First-principles data

Formula & System & Theory & Remark & Result \\
\hline
SiF2I2/RuSi(110) (CsCl-type, Ru/Si-terminated) & - & detailed balance with unit sticking on rev-vdW-DF2 & this method missed its lab check on binding energies; an adsorbed state has a lower form, perhaps behind a barrier & log10 k_des(200 °C) in s⁻¹ 8.3; log10 k_des(300 °C) in s⁻¹ 9.8; log10 k_des(400 °C) in s⁻¹ 10.7 \\
amorphous In-Ga-Zn-O (In:Ga:Zn = 5:1:3) & O atom (bonded to 1 In, 1 Ga and 1 Zn; 1.89 Å from the defect) at an O vacancy holding two H (charge +2; as one H on metal and a hydroxyl; the missing O was bonded to 3 In and 1 Ga; nearest metals Ga at 1.8 Å, In at 2.3 Å, In at 2.3 Å, In at 2.3 Å and In at 3.5 Å) & DFT-r2SCAN & not checked against measurements; a learned potential made the glass; without the cell's charged background, about 0.2 eV higher per unit of positive charge; with the core hole its sign may differ & ΔE_B(O 1s, initial state) with respect to the pristine-film O average 0.62 eV; initial-state ΔBE(O 1s) vs. the same atom without the defect 0.16 eV \\
model 2 of an amorphous HfO2 film on amorphous SiO2 & Hf atom (bonded to 6 O at 2.00 to 2.47 Å; 3.4 Å into the amorphous HfO2 from the interface) in a stack & DFT-HSE06 & one small model of the interface & ground-state IAO charge of Hf 1.59 e \\
the reaction H2O* → OH* + H* on W(110) & - & rev-vdW-DF2 & not checked against measurements & ΔE_rxn (species adsorbed separately) -1.32 eV \\
CaZrO3 with the perovskite structure & (001)-oriented film under -2% biaxial strain, space group P21/m & r²SCAN+rVV10 & not checked against measurements & ECoN(Zr) 6; maximum deviation of zirconium from its ideal crystallographic position 0.00 Å; maximum deviation of oxygen from its ideal crystallographic position 0.68 Å \\
pristine rhodium (111) substrate & N atom (in C2H6N; bonded to 2 C, and to 2 Rh of the surface) of reacted Sn(NMe2)4 (split into C6H18N3Sn (on Rh) and C2H6N (on Rh)), surface coverage 1.01 nm⁻² & r²SCAN ΔSCF on r²SCAN+rVV10 geometries & its lab check passed, but had no case like this; other products may be lower & Fermi-referenced N 1s XPS binding energy calibrated to a single measured peak 398.43 eV \\
CH3C(C)C(CH)CH3* + O* → CH3C(C)C(C)CH3* + OH* step on the (0001) surface of Ru & - & harmonic transition-state theory on r²SCAN+rVV10//rev-vdW-DF2 & the same calculation in rev-vdW-DF2 missed its lab check on barriers & log10 of the site-normalized forward rate constant in s⁻¹ at unit coverages, 200 °C -3.0; log10 of the site-normalized forward rate constant in s⁻¹ at unit coverages, 300 °C -0.1; log10 of the site-normalized forward rate constant in s⁻¹ at unit coverages, 400 °C 1.9; log10 of the reverse rate constant in s⁻¹ at 300 °C, per site at unit coverages 4.0 \\
the gas-phase reaction WF6 + Si(OOH)(OSiH3)3 → W(OOSi(OSiH3)3)F5 + HF & second reactant: a molecular model of a hydroperoxide; surface modeled: silica & transition-state theory with Eckart tunneling on PBE0-D3(BJ)//ωB97X-D3(BJ) & not checked against measurements & log₁₀[k_∞(100 °C)/(cm³ molec⁻¹ s⁻¹)] -26.2; log₁₀[k_∞(200 °C)/(cm³ molec⁻¹ s⁻¹)] -24.1; log₁₀[k_∞(300 °C)/(cm³ molec⁻¹ s⁻¹)] -22.7; log₁₀[k_∞(400 °C)/(cm³ molec⁻¹ s⁻¹)] -21.7 \\